DFT results

At the r2SCAN meta-GGA level, Pt at the Al position in ordered Ga0.25Al0.75P [No. 215] (ordered alloy) shows a distance from the Pt atom to its nearest neighbour, P (charge +2) of 2.32 Å, a displacement of the Pt atom from the lattice site (charge +2) of 0.03 Å, a distance from the Pt atom to its nearest neighbour, P (charge -2) of 2.35 Å and a displacement of the Pt atom from the lattice site (charge -2) of 0.01 Å.